Within r²SCAN + T-matrix, W on C's site in 4H-SiC (P63mc) (4H polytype, hexagonal (h) C site, neutral, W relaxed off the site, like an interstitial beside a vacancy) (remark: not checked against measurements) is found to have a phonon-scattering resonance frequency f_res of 3.7 THz.